Task: estimate the r2SCAN+rVV10 result for hydroxylated rutile SnO2(110), with 4.7 terminal OH and 4.7 bridging OH per nm², after replacing 2.3 OH per nm² by Cl (1.29 nm^2 surface supercell) (remark: sensitive to the slab's thickness).
Answer: mean Bader charge (added Cl bonded to 1 Sn) -0.61 e and mean Cl-Sn bond length (added Cl bonded to 1 Sn) 2.414 Å

Q: What does rev-vdW-DF2 give for the reaction BHCl* → BCl* + H* on Co(0001)?
A: The B-H distance in the transition state (breaking bond) is 1.77 Å, the magnitude of the transition state's imaginary frequency (rigid slab) is 503 cm-1, the net Bader charge on the adsorbate in the transition state is -0.19 e and the zero-point correction to the forward barrier is -0.07 eV.

Task: estimate the HSE06 on r2SCAN geometries result for an O atom (bonded to 1 In, 1 Ga and 1 Zn at 1.81 to 2.07 Å) in amorphous InGaZnO4 of low density (4.75 g/cm³) (defect-free, quenched sample 8) (remark: such values missed their lab check; a learned potential made the glass).
Answer: quadrupole coupling C_Q of ¹⁷O 5.36 MHz

Q: What does r2SCAN+rVV10 give for a free-standing θ-Al₂O₃(100) slab (C2/m) with 6 cation layers (orientation referred to a 11.8 Å × 2.9 Å × 5.6 Å cell, 2×1 periodic cell, after adsorption of 1 NH₃ per 33 Å² on each face) (remark: the same calculation in HSE06 missed its lab check; sensitive to the arrangement of H; the k-mesh can miss a band edge)?
A: The ionisation energy (from the bulk band edge, mean of both faces) is 4.36 eV.

Q: What does HSE06 give for an O self-interstitial (Oᵢ) in cubic yttrium sesquioxide (-1 charge state, S = 1/2, symmetry close to C1) (remark: this charge is never the stable one)?
A: The net spin on all the O atoms is 1.01 electrons and the net spin on all the Y atoms is -0.01 electrons.

Task: estimate the harmonic transition-state theory on optB88-vdW//rev-vdW-DF2 result for oxygen loss from adsorbed MoO₂Cl (MoO₂Cl* → MoOCl* + O*) on the Mo/Si-terminated (110) slab of tetragonal MoSi₂ (remark: the same calculation in rev-vdW-DF2 missed its lab check on barriers).
Answer: log10 of the forward rate constant in s⁻¹ (200 °C) 9.7, log10 of the forward rate constant in s⁻¹ (300 °C) 10.1, log10 of the forward rate constant in s⁻¹ (400 °C) 10.4 and log10 of the backward rate constant in s⁻¹ (300 °C, per site at unit coverages) 7.4

Task: estimate the HSE06//r2SCAN+rVV10 result for the reaction NH2(surface) + HF(g) → F(surface) + NH3(g) on AlN(0001), with NH2 on three in four of the top Al atoms and NH3 on the rest, after replacing 3.0 NH2 per nm² by F (1.00 nm² cell) (remark: not checked against measurements; the polar slab has an unscreened field).
Answer: mean reaction energy (from zero up to this coverage) -1.68 eV and mean reaction energy (from 1.0 per nm² up to this coverage) -1.64 eV

Task: estimate the ωB97X-D3(BJ) result for gaseous Ir(acac)3⁻ (doublet, anion of: tris(acetylacetonato)iridium) (remark: the ion is at best metastable).
Answer: shortest Ir-O distance (center to ligand) 1.998 Å, longest Ir-O distance (center to ligand) 2.057 Å, smallest O-Ir-O angle 86 degrees and largest O-Ir-O angle 176 degrees

Task: estimate the HSE06 ΔSCF on r2SCAN+rVV10 geometries result for an N atom (in C6H18HfN3; bonded to 2 C and Hf, and to Zr of the surface; one of 2 alike) of the adsorbed product of the step Hf(NMe2)4 → Hf(NMe2)3* + NMe2* on bare monoclinic ZrO2(-111) (coverage 0.75 per nm²) (remark: its lab check passed, but had no case like this; the product may have lower forms).
Answer: core-level N 1s binding energy (from the vacuum level of the adsorbate-free surface, calibrated to one measured line) 403.11 eV

Task: estimate the r2SCAN with HSE06 band edges result for substitutional Te on the As site (Te_As) in zinc-blende aluminium arsenide (space group F4̄3m) (remark: this method missed its lab check).
Answer: highest stable charge 1 e and lowest stable charge 0.00 e

Q: What does r2SCAN ΔSCF on r2SCAN+rVV10 geometries give for an Al atom (in CH3Al; bonded to C, and to 3 N of the surface) of reacted AlMe2Cl (split into CH3Al (on N), CH3 (on Si) and Cl (on Si)) on bare (101̄0) face of beta-Si₃N₄ (surface concentration Γ = 0.76 nm⁻²) (remark: not checked against measurements; other products may be lower)?
A: The core-level Al 2p3/2 binding-energy shift (relative to Al bonded to 2 C and Cl in gaseous AlMe2Cl) is -0.86 eV, the initial-state part of the Al 2p3/2 shift (relative to Al bonded to 2 C and Cl in gaseous AlMe2Cl) is 0.60 eV and the final-state (screening) part of the Al 2p3/2 shift (relative to Al bonded to 2 C and Cl in gaseous AlMe2Cl) is -1.46 eV.

Task: estimate the scalar-relativistic MP2 result for an isolated neutral Sn–Pt atom pair (lowest-energy state found, classical scattering from the repulsive branch, as a function of c.m. collision energy) (remark: not checked against measurements).
Answer: momentum-transfer cross section (at 100 eV) 5.65 Å² and momentum-transfer cross section (at 300 eV) 3.77 Å²

Q: What does r2SCAN with semicore states give for a Zn atom (bonded to 4 O at 1.94 to 2.10 Å) in amorphous In-Ga-Zn-O (In:Ga:Zn = 5:1:3) (defect-free, melt-quenched sample 2) (remark: such values missed their lab check; a learned potential made the glass)?
A: The quadrupole coupling C_Q of ⁶⁷Zn is 14.2 MHz.

Task: estimate the a collision-limit estimate on PBE0-D3(BJ) with Lindemann falloff result for the gas-phase reaction Cu(dmap)2 → Cu(dmap) + dmap (dmap: 1-dimethylamino-2-propoxide) (remark: not checked against measurements).
Answer: log10 of an upper bound on the rate constant in s⁻¹ (300 °C, in 100 Pa of N2) -10.2

Q: What does B2GP-PLYP-D3(BJ)//ωB97X-D3(BJ) give for the gas-phase dissociative ionization e⁻ + ZnCl(NiPr2) → ZnCl + NiPr2⁺ (rearranged) + 2 e⁻ (remark: not checked against measurements)?
A: The thermochemical threshold energy at 0 K is 8.12 eV.

Q: What does rev-vdW-DF2 give for NMe3 adsorbed on bare C54-TiSi2(001) (non-dissociative adsorption, θ = 0.64 nm⁻²) (remark: the thin slab distorts; the surface is metastable, as it has a lower form)?
A: The shortest bond from adsorbate N to surface Ti is 2.41 Å.

Q: What does r2SCAN+rVV10 give for a surface Ir atom (bonded to 9 Ir, and to Cl and Mo of the adsorbate; 0.1 Å above the adsorbate-free surface's top heavy atom; one of 2 alike) beside intact adsorbed MoCl5 on clean (111) surface of iridium (surface concentration Γ = 0.98 nm⁻²) (remark: may be in another magnetic state)?
A: The shortest bond length Ir-Ir is 2.70 Å, the longest bond length Ir-Ir is 2.79 Å, the bond length Ir-Cl (to the adsorbate) is 2.39 Å and the bond length Ir-Mo (to the adsorbate) is 2.83 Å.

Task: estimate the B2GP-PLYP-D3(BJ)//ωB97X-D3(BJ) result for the gas-phase dissociation ZnCl2(OMe2) → ZnCl2 + Me2O (remark: not checked against measurements).
Answer: bond dissociation energy at 0 K 0.77 eV

Q: What does transition-state theory on HSE06-D3(BJ)//r2SCAN+rVV10 give for the reaction CHO2* + H2O → HCOOH + OH* at a full inhibitor layer of HCOOH (bound by HCOOH + OH* → CHO2* + H2O; 4.1 per nm²) on a-SiO₂ with a surface OH coverage of 4.1 per nm² (10 Pa gas pressure, 1.45 nm² cell) (remark: r2SCAN+rVV10 missed its lab check on layers' densities and losses; one patch of a glass that a learned potential made; the loss may only thin the layer; the reference surface relaxed to a lower form; the slab has a lower form)?
A: The log10 of the net rate per site in s⁻¹, ignoring competing reactions (150 °C) is 0.9, the log10 of the net rate per site in s⁻¹, ignoring competing reactions (250 °C) is 0.7, the log10 of the net rate per site in s⁻¹, ignoring competing reactions (350 °C) is 0.6 and the log10 of the net rate per site in s⁻¹, ignoring competing reactions (450 °C) is 0.6.

Task: estimate the PBEsol ΔSCF on r2SCAN geometries result for substitutional Al on the Hf site complexed with a vacant O site (Al_Hf–Va_O) in m-hafnium(IV) oxide (charge -1, on the O site with 4 Hf at 2.14 to 2.25 Å, atom: Al with 5 O at 1.85 to 2.05 Å, part of the defect) (remark: such values missed their lab check, which had only other elements).
Answer: core-level Al 2p binding-energy shift (relative to Al on Hf's site at charge -1) -0.29 eV

Q: What does transition-state theory on r2SCAN+rVV10 give for the reaction [C5HF6O2]* + MoCl5 → Cl* + [C5HF6O2]MoCl4* at a full inhibitor layer of hexafluoroacetylacetone (enol) (bound by Hhfac → C5HO2F6* + ½ H2; 2.8 per nm²) on bare TiN(100) (1.78 nm² cell, gas at 10 Pa) (remark: not checked against measurements; from a constrained structure, not a true saddle; the adsorbed precursor is ionized, so this holds only at about one per cell; with estimated vibrations)?
A: The log10 of the prefactor of the reaction from the adsorbed state in s⁻¹ (400 °C) is 10.8 and the log10 of the rate constant of the reaction from the adsorbed state in s⁻¹ (400 °C) is -12.7.

Task: estimate the LAK on r2SCAN geometries result for a Ga atom (bonded to 4 O at 1.85 to 1.88 Å) in amorphous In-Ga-Zn-O (In:Ga:Zn = 2:1:1) (defect-free, melt-quenched sample 2) (remark: such values missed their lab check; a learned potential made the glass).
Answer: quadrupole coupling C_Q of ⁷¹Ga 6.0 MHz

Task: estimate the PBE0-D3(BJ)//ωB97X-D3(BJ) result for the gas-phase dissociative ionization e⁻ + CoHF → CoH + F⁺ + 2 e⁻ (remark: not checked against measurements).
Answer: thermochemical threshold energy at 0 K 22.36 eV

Task: estimate the r2SCAN+rVV10 result for one Xe atom in amorphous SiOCN (hydrogen content 11 at.%, cell composition Si₄₀O₄₀N₁₈C₁₀H₁₄) (site of lowest insertion energy in one supercell, nearest atom of the unperturbed glass 3.18 Å from its center, tightest contact Xe–H 3.20 Å, thermal motion neglected) (remark: the glass is a bond-switching model).
Answer: harmonic wavenumber of the guest with the glass held still (highest mode) 40 cm-1, harmonic wavenumber of the guest with the glass held still (2nd highest mode) 30 cm-1 and harmonic wavenumber of the guest with the glass held still (3rd highest mode) 20 cm-1